| Compound | Symmetry | Case | Method | Remark | Result | measured |
|---|---|---|---|---|---|---|
| chalcopyrite ZnSnP2 | I-42d, No. 122 | substitutional Re impurity at the Zn site, 1 in every 8 substituted | r2SCAN+D3(BJ)-ATM | - | substitution energy 2.12 eV | - |
| Ba3Mg4Zn4 | I-42m, No. 121 | substitutional La impurity at the Ba site, 1 in every 9 substituted | hybrid DFT (HSE06) | - | substitution energy -0.13 eV | - |
| AgIn2Te3I | Cm | - | DFT (PBEsol) | - | computed smallest direct gap 0.435 eV | - |
| YScSb2 | P-3m1, No. 164 | - | HSEsol | doubtful | density of states within about 0.4 eV of the Fermi level 0.136 states/eV per atom | - |
| α2-Ti3Al | - | substitutional Pb impurity at the Ti site, 1 in every 18 substituted | MACE-MPA-0 (machine-learned potential) | - | substitution energy 0.99 eV | - |
| LaIrAl(010) slab | Pnma, No. 62 | 6.4 Å thick layer | hybrid DFT (HSE06) | - | computed band gap 0.00 eV | - |
| Nb2Ru6B | Fm-3m | W substituting for Nb, 1 in 8 | hybrid DFT (HSE06) | - | substitution energy 1.01 eV | - |
| CuAu-ordered CuInS2 | - | substitutional Ag impurity at the Cu site, 25% Ag doping | r2SCANh+SOC | - | computed widest gap near the Fermi level 1.002 eV; computed gap between filled and empty levels 1.002 eV | undoped CuInS2 (phase not stated): band gap = 1.55 eV (77 K) |